Simulation summary

## bare W(110), surface W atom (bonded to 10 W, and to O and Cl of the adsorbate; 0.1 Å above the adsorbate-free surface's top heavy atom) beside the adsorbed product of the step MoO2Cl* → MoO2* + Cl* (earlier: MoO2Cl2 dissociates at its bond to Cl), coverage 0.88 per nm²
r2SCAN ΔSCF on r2SCAN+rVV10 geometries results
remark: its lab check passed, but had no case like this; the product may have lower forms
core-level W 4f7/2 binding energy (from the Fermi level, calibrated to one measured line): 31.65 eV
core-level W 4f7/2 binding-energy shift (relative to the substrate's own line): 0.26 eV
initial-state part of the W 4f7/2 shift (relative to the substrate's own line): 0.40 eV
final-state (screening) part of the W 4f7/2 shift (relative to the substrate's own line): -0.14 eV